YGa2 [P6/mmm], (11-20) surface, 8.5 Å film
functional: PBEsol
remark: doubtful
electronic density of states near the Fermi level (within about 0.2 eV): 0.771 states/eV per atom

trigonal ZrTa$_{2}$C$_{3}$ [P-3m1, #164], (10-10) face, 8.4 Å thin film
functional: PBE
electronic density of states near the Fermi level (within about 0.2 eV): 0.333 states/eV per atom

orthorhombic Ti$_{2}$SiGe [Pmn2$_{1}$, #31], (100) face, 9.2 Å thin film
functional: LDA
electronic density of states near the Fermi level (within about 0.2 eV): 0.631 states/eV per atom

L12 LaPd3 [Pm-3m], (111) surface, 7.3 Å film
functional: r²SCAN
electronic density of states near the Fermi level (within about 0.2 eV): 0.433 states/eV per atom

RuNi3 [Pmmn], (100) surface, 6.2 Å film
functional: optB88-vdW
electronic density of states near the Fermi level (within about 0.2 eV): 1.845 states/eV per atom

rhombohedral Hf$_{2}$ZrCN [R3m, #160]
functional: PBEsol
electronic density of states near the Fermi level (within about 0.2 eV): 0.718 states/eV per atom
elastic tensor component C$_{11}$: 316.4 GPa
elastic tensor component C$_{12}$: 111.3 GPa
elastic tensor component C$_{13}$: 97.55 GPa
elastic tensor component C$_{33}$: 335.9 GPa
elastic tensor component C$_{44}$: -149.3 GPa

orthorhombic HfTi$_{4}$N$_{5}$ [Immm, #71], (001) face, 15.3 Å thin film
functional: PBE
electronic density of states near the Fermi level (within about 0.2 eV): 0.475 states/eV per atom

monoclinic Co$_{4}$SiGe$_{3}$ [Cm, #8], (010) face, 9.1 Å thin film
functional: PBEsol
electronic density of states near the Fermi level (within about 0.2 eV): 0.787 states/eV per atom

α-ThSi$_{2}$, (110) face, 4.3 Å thin film
functional: PBEsol
electronic density of states near the Fermi level (within about 0.2 eV): 0.612 states/eV per atom

hexagonal Nb$_{2}$BP [P6$_{3}$/mmc, #194], (11-20) face, 8.4 Å thin film
functional: PBE
electronic density of states near the Fermi level (within about 0.2 eV): 0.593 states/eV per atom

monoclinic Ti$_{2}$CSi [P2$_{1}$/m, #11], (100) face, 9.3 Å thin film
functional: AM05
electronic density of states near the Fermi level (within about 0.2 eV): 0.756 states/eV per atom

monoclinic ZrTiSiGe [P2$_{1}$/m, #11], (010) face, 5.6 Å thin film
functional: PBE
remark: doubtful
electronic density of states near the Fermi level (within about 0.2 eV): 0.416 states/eV per atom